Simulation summary

| formula | space group | system | theory | remark | result |
|---|---|---|---|---|---|
| ordered GaP₀.₅As₀.₅ | No. 156 | (11-20) surface plane, film thickness 7.8 Å | HSE06@PBE | - | electron affinity 3.55 eV |
| ZrTa2C3 | P-3m1 | (11-20) surface, 9.6 Å film | r²SCAN | - | ⟨d_NN⟩ 2.172 angstrom; separation of the film's two opposite outermost atomic planes 8.016 angstrom; minimum interatomic distance 2.078 angstrom |
| PbSiAs₂ | No. 160 | - | r2SCAN+D3(BJ) | doubtful: it includes the strain energy of another functional's geometry | formation energy from the elements 0.06 eV/atom |
| GaAl5Sb6 | Pm | Mg substituting for Al (site 2 of 5), 1 in 10 | PBEsol | - | unit cell dimension a 7.543 angstrom; lattice parameter b 4.359 angstrom; c 10.77 angstrom; mean dopant-site bond length (CN = 4) 2.755 angstrom; change in cell volume per atom 0.954 % |
| Ba2Sc4HfZrO12 | Pm | - | PBEsol | doubtful | direction-averaged hole mass m_h (harmonic mean) 1.540 mₑ |
| ordered Mo₀.₅W₀.₅Te₂ | No. 187 | neutral antisite tungsten on the tellurium sublattice (next to 3 W), 24-atom host supercell | rev-vdW-DF2 | - | average outward relaxation of the first-neighbor shell around the defect -0.292 angstrom; maximum atomic displacement in the host lattice 0.303 angstrom |
| SnSi2Ge3 | P3m1 | neutral Si vacancy (site 2 of 2), 24-atom cell | PBE | - | N(E) within ~0.4 eV of E_F 0.234 states/eV per atom |
| PdZn | R-3m | - | PW91 | - | calculated electronic band gap 0.00 eV |